Simulation summary

Calculations on monoclinic Gd2 Ge2 O7 (No. 12) with DD-RSH-CAM yield a calculated maximum gap around the Fermi energy of 7.338 eV, a calculated energy separation between the highest filled and lowest empty states of 7.338 eV and a largest on-site spin moment of 6.980 μ_B.

With hybrid DFT (HSE06), we obtain for a (10$\bar{1}$0)-oriented rhombohedral Hf1 Mg1 Sn2 surface (No. 166) (8.6 Å slab) a calculated energy band gap of 0.0 eV.

Calculations on a neutral Ga-on-Si antisite (Ga$_{\mathrm{Si}}$) in orthorhombic Ba2 Ga3 Si1 (No. 69) (supercell size: 24 atoms, reference: pure elements) with hybrid DFT (HSE06) (remark: doubtful: it includes the strain energy of another functional's geometry) yield an energy of formation of 0.1 eV.

Calculations on a neutral vacancy on the W sublattice (V$_{\mathrm{W}}$) in rhombohedral Ta3 W1 (No. 166) (in the tungsten-rich limit, using a cell of 32 atoms) with hybrid DFT (HSE06) (remark: doubtful: it includes the strain energy of another functional's geometry) yield an energy of formation of 4.2 eV.

With DFT (PBEsol), we obtain for a neutral Si-on-Ga antisite (Si$_{\mathrm{Ga}}$) in trigonal Ga3 Ni1 Si2 Y3 (No. 157) (supercell of 27 atoms) a DOS within ~0.4 eV of E$_{F}$ of 0.430 states/eV per atom.

Calculations on a Se substitutional on S (Se$_{\mathrm{S}}$) in rhombohedral Ba1 Mg1 O8 S2 (No. 148) (1 out of 8) with DFT (r2SCAN) yield a unit cell dimension a of 4.920 Å, a c lattice constant of 22.06 Å, a ⟨d$_{NN}$⟩ (dopant site, 4-fold coordination) of 1.642 Å and a relative change in volume per atom of 1.128 %.

With DFT (PBEsol), we obtain for a (001)-oriented monoclinic Mo1 Nb8 W2 surface (No. 12) (12.2 Å slab) an average nearest-neighbor distance ⟨d$_{NN}$⟩ of 2.673 Å, a slab thickness d between the centres of the outermost atoms of 11.07 Å and a minimum distance between any two atoms of 2.540 Å.

Calculations on Ga4Al3P2As5 (R3m) with hybrid DFT (HSE06) yield a calculated maximum gap around the Fermi energy of 1.798 eV and a calculated energy separation between the highest filled and lowest empty states of 1.798 eV.

With hybrid DFT (HSE06), we obtain for a (100)-oriented orthorhombic As2 Ba2 Mg1 surface (No. 36) (9.1 Å slab) a valence band maximum below the vacuum level of 3.5 eV.

Calculations on a (11$\bar{2}$0)-oriented rhombohedral F6 Re1 Zn1 surface (No. 148) (5.2 Å slab) with DFT (PBEsol) yield a net spin moment of 0.4 μ_B/atom.

Calculations on Zr3Nb3Pt2 (R32) with r2SCAN-L yield a DOS within ~0.4 eV of E$_{F}$ of 0.807 states/eV per atom.

In experiments on Ca1 O2 (I4/mmm), the formation enthalpy is -157.5 kcal/mol. With r2SCAN+rVV10, we obtain for cubic Ca1 O2 (No. 205) (remark: doubtful: it includes the strain energy of another functional's geometry) a heat of formation of -2.2 eV atom⁻¹.